Q: What does HSE06 on r²SCAN geometries give for a Zn atom (bonded to 4 O; 3.81 Å from the defect) at an O vacancy with one H 2.2 Å away (charge -1; as H on metal; the missing O was bonded to 2 Ga and 1 Zn; the metals nearest to the vacant site are Ga at 1.6 Å, Ga at 1.7 Å, Zn at 2.4 Å, Ga at 3.0 Å and Ga at 3.1 Å) in amorphous Ga-Zn-O with Ga:Zn = 5:1 (remark: such values missed their lab check; a learned potential made the glass; metals trap two of the electrons)?
A: The ⁶⁷Zn quadrupole coupling constant (C_Q) is 33.1 MHz.

Task: estimate the LAK on r²SCAN geometries result for a Zn atom (bonded to 4 O; 3.93 Å from the defect) at an O vacancy (charge +2; the missing O was bonded to 2 In and 2 Zn; nearest metals Zn at 2.1 Å, In at 2.3 Å, In at 2.3 Å, Zn at 2.4 Å and Zn at 3.5 Å) in amorphous InGaZnO_x (In/Ga/Zn molar ratio 2/1/3) (remark: such values missed their lab check; a learned potential made the glass; the sign means little, as η is near 1).
Answer: ⁶⁷Zn quadrupole coupling constant (C_Q) -16.9 MHz